DFT (r2SCAN) gives a C_3≡Si• defect near the interface of SiO₂ on the polar faces of 4H-SiC (0.8 Å into the 4H-SiC from interface 1, the Si face, (0001), of 4H-SiC against SiO2, total charge 0, reaction: Si-H + H′2 → Si-H′ + HH′) (remark: one path at one site in one model; an end point may not be fully relaxed; the reactants have a lower arrangement; the products have a lower arrangement; only H's modes are counted; the same calculation in HSE06 missed its lab check) a zero-point correction to the forward barrier (with hydrogen) of -0.041 eV, a zero-point correction to the forward barrier (with deuterium) of -0.029 eV, a zero-point correction to the reverse barrier (with hydrogen) of -0.042 eV, a zero-point correction to the reverse barrier (with deuterium) of -0.029 eV, a zero-point correction to the reaction energy (with hydrogen) of 0.001 eV and a zero-point correction to the reaction energy (with deuterium) of 0.001 eV.

DFT (r2SCAN) gives near-interface regular oxygen atom, a-Al₂O₃ on a-In₃GaZn₂O₈ (2.0 Å into the amorphous Al2O3 from interface 1, total charge +1, reaction: O-H → H on another O, sought towards the channel's middle) (remark: one path at one site in one model; only H's modes are counted; not checked against measurements) a zero-point correction to the forward barrier (with hydrogen) of -0.097 eV, a zero-point correction to the forward barrier (with deuterium) of -0.068 eV, a zero-point correction to the reaction energy (with hydrogen) of 0.036 eV and a zero-point correction to the reaction energy (with deuterium) of 0.025 eV.

DFT (r2SCAN) gives the nitrogen dangling bond with two Si back-bond neighbors near the interface between nitrided SiO₂ and Si(110) (0.3 Å into the amorphous SiO2 from interface 2, total charge 0, reaction: N-H → bare N + H on a nearby anion) (remark: one path at one site in one model; the end is hardly a minimum; only H's modes are counted, with one too many at the saddle; not checked against measurements) a zero-point correction to the forward barrier (with hydrogen) of -0.101 eV, a zero-point correction to the forward barrier (with deuterium) of -0.072 eV, a zero-point correction to the reverse barrier (with hydrogen) of -0.090 eV, a zero-point correction to the reverse barrier (with deuterium) of -0.064 eV, a zero-point correction to the reaction energy (with hydrogen) of -0.012 eV and a zero-point correction to the reaction energy (with deuterium) of -0.008 eV.

DFT (r2SCAN) gives a regular Hf-O bond in the near-interface region of HfO₂ on the (0001) surface of GaN (1.4 Å into the amorphous HfO2 from interface 1, the Ga face, (0001), of GaN against HfO2, total charge 0, reaction: among the atoms of Hf-O + H2, a step that breaks H-H and forms O-H, Hf-H and Hf-H) (remark: one path at one site in one model; a more direct path may be much lower; only H's modes are counted; not checked against measurements) a zero-point correction to the forward barrier (with hydrogen) of -0.085 eV, a zero-point correction to the forward barrier (with deuterium) of -0.060 eV, a zero-point correction to the reverse barrier (with hydrogen) of -0.113 eV, a zero-point correction to the reverse barrier (with deuterium) of -0.080 eV, a zero-point correction to the reaction energy (with hydrogen) of 0.029 eV and a zero-point correction to the reaction energy (with deuterium) of 0.020 eV.

DFT (r2SCAN) predicts that a Ga dangling bond back-bonded to three As atoms near the Al₂O₃/In₀.₅Ga₀.₅As(110) interface (1.2 Å into the In0.5Ga0.5As from interface 1, the upper (110) face of In0.5Ga0.5As against Al2O3, total charge 0, reaction: Ga• + NH3 → Ga-NH2 + H) (remark: one path at one site in one model; the released atom ends up bonded, not free; only H's modes are counted; not checked against measurements) has a zero-point correction to the forward barrier (with hydrogen) of -0.198 eV, a zero-point correction to the forward barrier (with deuterium) of -0.140 eV, a zero-point correction to the reverse barrier (with hydrogen) of -0.071 eV, a zero-point correction to the reverse barrier (with deuterium) of -0.050 eV, a zero-point correction to the reaction energy (with hydrogen) of -0.127 eV and a zero-point correction to the reaction energy (with deuterium) of -0.090 eV.

DFT (r2SCAN) predicts that an O vacancy near the interface of amorphous La2O3 on amorphous SiO2 (1.2 Å into the amorphous SiO2 from interface 1, total charge +1, reaction: Si-H-Si → Si-Si + H on a nearby anion) (remark: one path at one site in one model; an end point may not be fully relaxed; the path dips below its end; the products have a lower arrangement; only H's modes are counted; not checked against measurements) has a zero-point correction to the forward barrier (with hydrogen) of -0.067 eV, a zero-point correction to the forward barrier (with deuterium) of -0.048 eV, a zero-point correction to the reverse barrier (with hydrogen) of -0.147 eV, a zero-point correction to the reverse barrier (with deuterium) of -0.104 eV, a zero-point correction to the reaction energy (with hydrogen) of 0.080 eV and a zero-point correction to the reaction energy (with deuterium) of 0.057 eV.